Calculations on v(Be)× (4-fold site) in Be₄NaAs₃ [R3̄m] (32-atom cell) with r2SCAN meta-GGA yield a mean outward displacement of first-shell atoms from the defect site of 0.016 Å and a largest host-atom relaxation distance of 0.205 Å.

Calculations on CoPtF6 [P-31c] with PBEsol+U yield an elastic tensor component C13 of 46.86 GPa, an elastic tensor component C33 of 96.38 GPa, an elastic tensor component C44 of 42.03 GPa, a maximum local spin moment of 2.685 Bohr magnetons and a VRH Poisson's ratio of 0.286.

With HISS, we obtain for Cu₂YMg₂Ge₂ [R3̄m] an average DOS within approximately ±0.4 eV of the Fermi level of 0.158 states/eV per atom.

With MACE-MPA-0 (machine-learned potential), we obtain for a (1 1 1)-oriented Tl₃Ca surface [Pm3̄m] (5.5 Å film) a surface formation energy of 0.38 J/m2.

With HSE06 hybrid DFT, we obtain for Mo₃N₂ [R3̄m] an average DOS within approximately ±0.2 eV of the Fermi level of 0.416 states/eV per atom.

Calculations on BaSrHgBi2 [Cmc21] with PET-OMat-S+D3(BJ) (machine-learned potential) yield a bulk elastic modulus of 29 GPa.

Calculations on a (101̄1)-oriented μ-Ni₆Ta₇ surface (12.5 Å film) with HISS yield an electron work function of 4.35 eV.

With r2SCAN meta-GGA, we obtain for Au substituting for Mg (4-fold site) in Mg2TiO4 [P4122] (1 in 8) a total spin magnetic moment of the cell of 1 Bohr magnetons and a maximum local spin moment of 0.469 Bohr magnetons.

Calculations on a (1 0 0)-oriented Cu₂AgMg surface [I4̄m2] (3.8 Å film) with r²SCAN+D4 yield a calculated energy band gap of 0.00 eV.

Calculations on v(Mg)× in ZrMg₃ [P6₃/mmc] (24-atom cell, Zr-rich) with DFT-LDA (remark: doubtful: it includes the strain energy of another functional's geometry) yield a ΔE_f of 2.24 eV.

Calculations on Cu₃AgCo₂ [P3m1] with PET-OMat-S (machine-learned potential) yield an elastic tensor component C44 of 36.03 GPa and a VRH Poisson's ratio of 0.348.

With DFT-LDA, we obtain for a free-standing 2D crystal of InSiS₃ [P3̄1m] (3 layers) a VBM depth below vacuum of 6.42 eV.